Computed values

When orthorhombic Mn3Fe6Pt2Pd (#25) is calculated with DFT (PBEsol), the density of electronic states g(E) within roughly 0.4 eV on either side of the Fermi level is 0.997 states/eV per atom, the spin polarization near E_F is 0.66 % and the maximum atom-resolved spin moment is 3.248 μ_B. When neutral B at an interstitial site (B_{i}) in cubic AuNiSb (#216) (24-atom supercell, elemental reference states) is calculated with r2SCAN+SOC, the formation enthalpy is 1.98 eV. We ran r2SCAN+D3(BJ) on a sheet of monoclinic InClBr2 (#5) (3-layer slab) and found that its conduction band minimum below the vacuum level is 4.25 eV. We ran hybrid DFT (HSE06) on a (10-10)-oriented surface of hexagonal La6RhSn2 (#189) (22.0 Å thick) (remark: doubtful: it includes the strain energy of another functional's geometry) and found that its γ_surf is 0.75 J/m2. We ran r2SCAN+rVV10 on a Cu-for-Co substitution (Cu_{Co}) in tetragonal MgLaCoAl2 (#123) (site fraction 1/8) and found that its density of electronic states g(E) within roughly 0.4 eV on either side of the Fermi level is 0.399 states/eV per atom. We ran DFT (PBEsol) on monoclinic ordered Mg0.25Zn0.75O (#12) and found that its formation enthalpy is -1.77 eV/atom. We ran DFT-LDA on a (100)-oriented surface of tetragonal AgHg2BSe4 (#82) (8.6 Å thick) and found that its conduction band minimum below the vacuum level is 4.51 eV. We ran hybrid DFT (HSE06) on a (100)-oriented surface of orthorhombic HfRuSi (#62) (15.9 Å thick) (remark: doubtful: it includes the strain energy of another functional's geometry) and found that its γ_surf is 2.92 J/m2.